Calculated properties

According to transition-state theory on ωB97M-V//r2SCAN+rVV10, the reaction Ru(dmbd)(CO)3 → Ru(dmbd)(CO)2* + CO (Ru(dmbd)(CO)3 = tricarbonyl(2,3-dimethylbutadiene)ruthenium) at a full inhibitor layer of (dimethylamino)trimethylsilane (bound by SiMe3(NMe2) + H* → SiC3H9* + C2H7N; 0.7 per nm²) on model SiOCH: methylated a-SiO2, 2.8 Si-CH3 nm⁻², 1.4 OH nm⁻² (supercell area 1.45 nm², p_gas = 10 Pa) (remark: not checked against measurements; from a constrained structure, not a true saddle; one patch of a glass that a learned potential made; the slab may have a lower form; with estimated vibrations) has a Arrhenius activation energy of the reaction from the adsorbed state (250 °C) of 1.64 eV, a log10 of the rate constant of the reaction from the adsorbed state in s⁻¹ (250 °C) of -2.8 and a log10 of the reaction probability per collision (250 °C) of -15.9.

According to transition-state theory on rev-vdW-DF2//r2SCAN+rVV10, the reaction Hhfac → hfac* + H* (by O-H scission, with the H going to the surface's N; Hhfac = hexafluoroacetylacetone (enol)) on bare TiN(100) slab (supercell area 1.16 nm², p_gas = 10 Pa) (remark: this method missed its lab check on sticking probabilities) has a Arrhenius activation energy of the reaction from the adsorbed state (250 °C) of 0.61 eV, a log10 of the rate constant of the reaction from the adsorbed state in s⁻¹ (250 °C) of 6.0, a log10 of the reverse rate constant in s⁻¹ (250 °C) of 11.0 and a log10 of the forward rate per site in s⁻¹, ignoring the reverse reaction (250 °C) of 4.2.

At the transition-state theory on r2SCAN+rVV10 level, the reaction SiH3(NiPr2) → SiH2(NiPr2)* + H* (SiH3(NiPr2) = (diisopropylamino)silane) at a full inhibitor layer of butanethiol (bound by BuSH → C4H9* + S* + ½ H2; 2.7 per nm²) on bare W(110) slab (supercell area 1.48 nm², p_gas = 10 Pa) (remark: not checked against measurements; a higher saddle may lie on the way; the inhibitors move aside, over an unknown barrier; with estimated vibrations) shows a Arrhenius activation energy of the reaction from the adsorbed state (250 °C) of 0.02 eV, a log10 of the prefactor of the reaction from the adsorbed state in s⁻¹ (250 °C) of 13.1, a log10 of the rate constant of the reaction from the adsorbed state in s⁻¹ (250 °C) of 12.9, a log10 of the reverse rate constant in s⁻¹ (250 °C) of 3.6 and a log10 of the reaction probability per collision (250 °C) of 0.0.

At the transition-state theory on ωB97M-V//r2SCAN+rVV10 level, the reaction Cl* + BuSH → SBu* + HCl (BuSH = butanethiol) on β-Si3N4(0001) (surface coverage per nm²: 6.0 Cl, 6.0 NH) (supercell area 1.50 nm², p_gas = 10 Pa) (remark: r2SCAN+rVV10 missed its lab check on sticking probabilities) shows a Arrhenius activation energy of the reaction from the adsorbed state (250 °C) of 2.06 eV, a log10 of the rate constant of the reaction from the adsorbed state in s⁻¹ (250 °C) of -9.0, a log10 of the reverse rate constant in s⁻¹ (250 °C) of -5.3 and a log10 of the reaction probability per collision (250 °C) of -22.4.

According to transition-state theory on r2SCAN+rVV10, the reaction RuO4 → RuO3* + O* at a full inhibitor layer of ethanethiol (bound by EtSH → C2H5S* + ½ H2; 6.3 per nm²) on bare Ru(0001) slab (supercell area 1.57 nm², p_gas = 10 Pa) (remark: not checked against measurements; each molecule is taken to wait as the bound ion; from a constrained structure, not a true saddle; the adsorbed precursor is ionized, so this holds only at about one per cell; the inhibitors move aside, over an unknown barrier; the rate leaves out the wait in a deeper state, so may be far too fast; the top may be a constrained point on the way into the layer; with estimated vibrations) has a Arrhenius activation energy of the reaction from the adsorbed state (250 °C) of 1.00 eV, a log10 of the prefactor of the reaction from the adsorbed state in s⁻¹ (250 °C) of 11.7 and a log10 of the rate constant of the reaction from the adsorbed state in s⁻¹ (250 °C) of 2.0.

According to transition-state theory on ωB97M-V//r2SCAN+rVV10, the reaction O-H* + TiCl4 → O-TiCl3* + HCl on a-HfO2 with an OH site density of 6.7 sites/nm² (supercell area 1.19 nm², p_gas = 10 Pa) (remark: r2SCAN+rVV10 missed its lab check on sticking probabilities; includes a surface proton's move; one patch of a glass that a learned potential made; the adsorbed molecule has a nearly broken bond) has a Arrhenius activation energy of the reaction from the adsorbed state (250 °C) of 0.85 eV and a log10 of the rate constant of the reaction from the adsorbed state in s⁻¹ (250 °C) of 4.6.

At the transition-state theory on optB88-vdW//r2SCAN+rVV10 level, the reaction [C5HF6O2]* + Mo(CO)6 → [C5HF6O2]Mo(CO)5* + CO at a full inhibitor layer of hexafluoroacetylacetone (enol) (bound by Hhfac + OH* → C5HO2F6* + H2O; 2.7 per nm²) on a-Al2O3 with an OH site density of 7.2 sites/nm² (supercell area 1.11 nm², p_gas = 10 Pa) (remark: not checked against measurements; from a constrained structure, not a true saddle; one patch of a glass that a learned potential made; the slab has a lower form; with estimated vibrations) shows a Arrhenius activation energy of the reaction from the adsorbed state (250 °C) of 1.97 eV, a log10 of the rate constant of the reaction from the adsorbed state in s⁻¹ (250 °C) of -6.7, a log10 of the reverse rate constant in s⁻¹ (250 °C) of 7.1 and a log10 of the reaction probability per collision (250 °C) of -17.6.

According to transition-state theory on rev-vdW-DF2//r2SCAN+rVV10, the reaction HfCl4 → HfCl3* + Cl* on bare Cu(100) slab (supercell area 1.01 nm², p_gas = 10 Pa) (remark: this method missed its lab check on sticking probabilities) has a Arrhenius activation energy of the reaction from the adsorbed state (250 °C) of 0.28 eV, a log10 of the rate constant of the reaction from the adsorbed state in s⁻¹ (250 °C) of 10.8, a log10 of the reverse rate constant in s⁻¹ (250 °C) of 11.5 and a log10 of the forward rate per site in s⁻¹, ignoring the reverse reaction (250 °C) of 4.1.